DFT results

Sc3RuIr2Ge3 (Amm2, no. 38) by r2SCAN => Ru–Ge nearest-neighbor distance 2.48 angstrom, Ir–Ge nearest-neighbor distance 2.52 angstrom, Sc–Ge nearest-neighbor distance 2.76 angstrom
Ta3SBr6Cl (P3m1) by r2SCAN+rVV10 => Ta–S nearest-neighbor distance 2.39 angstrom, Ta–Br nearest-neighbor distance 2.54 angstrom, Ta–Cl nearest-neighbor distance 2.71 angstrom
CaScAg2 (P4/mmm) by r2SCAN => Sc–Ag nearest-neighbor distance 2.92 angstrom, Ca–Ag nearest-neighbor distance 3.24 angstrom
Na6AgF12 (R-3) by r2SCAN => shortest F–F bond length 1.99 angstrom, Ag–F nearest-neighbor distance 2.07 angstrom, Na–F nearest-neighbor distance 2.24 angstrom
Tl2InPaS5 (Cmc21, no. 36) by r2SCAN+rVV10 => In–S nearest-neighbor distance 2.39 angstrom, Pa–S nearest-neighbor distance 2.56 angstrom, Tl–S nearest-neighbor distance 3.00 angstrom
YPd4Al3 (R-3m, no. 166) by r2SCAN => Pd–Al nearest-neighbor distance 2.46 angstrom, Y–Pd nearest-neighbor distance 3.02 angstrom
Tl3Co2Br8 (P-1) by r2SCAN+U+rVV10 => Co–Br nearest-neighbor distance 2.38 angstrom, Tl–Br nearest-neighbor distance 3.01 angstrom
PuAsN (Cmcm) by r2SCAN => Pu–N nearest-neighbor distance 2.26 angstrom, shortest As–As bond length 2.49 angstrom
(H3O)(HF)F (P21/c, no. 14) by r2SCAN+rVV10 => O–H nearest-neighbor distance 1.00 angstrom, H–F nearest-neighbor distance 1.01 angstrom
Cs2NaMoF6 (Fm-3m, no. 225) by r2SCAN+U => Mo–F nearest-neighbor distance 2.08 angstrom, Na–F nearest-neighbor distance 2.35 angstrom, Cs–F nearest-neighbor distance 3.13 angstrom
Na3SmDy2Se6 (C2/m) by r2SCAN+rVV10 => Dy–Se nearest-neighbor distance 2.86 angstrom, Sm–Se nearest-neighbor distance 2.91 angstrom, Na–Se nearest-neighbor distance 2.97 angstrom
orthorhombic Cr7C3 by r2SCAN => Cr–C nearest-neighbor distance 1.97 angstrom